Calculated properties

- 1T-CrTe2 (P-3m1), sheet, 3 layers: vdW-DF-C09 electron work function 5.15 eV
- Hf3ZrO8 (Amm2), Nb substituting for Hf (site 2 of 2), 1 in 6: PBEsol (remark: doubtful) largest local magnetic moment (spin contribution) 0.725 μB
- W2ZrMoTe8 (Pm): optB88-vdW mean density of states in a window of roughly ±0.4 eV centred on EF 0.421 states/eV per atom
- Ga3PAs2 (P63mc), (10-10) surface plane, 10.2 Å thick: HSE06@PBE electron affinity (EA) 3.59 eV